Simulation summary

Ti3Ni7 [C2/m] was studied in r²SCAN, where its N(E_F) equals 0.55 per eV per atom.
YMgAl [P63/mmc] was studied in r²SCAN, where its N(E_F) equals 0.26 per eV per atom.
Within r²SCAN, CaAg2Ga5 [Immm] is found to have a N(E_F) of 0.25 per eV per atom.
Within r²SCAN, Sc6Ge2AsSe3 [C2/m] is found to have a N(E_F) of 0.20 per eV per atom.
Within r²SCAN, V12Rh3Ir [Pmmm] is found to have a N(E_F) of 0.50 per eV per atom.
Ta6Co16Si7 [Fm-3m] was studied in r²SCAN, where its N(E_F) equals 0.70 per eV per atom.
Within r²SCAN, VNiIr [Cm] is found to have a N(E_F) of 0.72 per eV per atom.
Co3Ni2Pt2 [C2/m] was studied in r²SCAN, where its N(E_F) equals 0.84 per eV per atom.
Within r²SCAN, CaCu4Sb2 [R-3m] is found to have a N(E_F) of 0.25 per eV per atom.
BaMgIn3 [I4mm] was studied in r²SCAN, where its N(E_F) equals 0.38 per eV per atom.
Within r²SCAN, Mg14HfZn [P-6m2] is found to have a N(E_F) of 0.44 per eV per atom.
Mg4Pd5Au [P4/mmm] was studied in r²SCAN, where its N(E_F) equals 0.29 per eV per atom.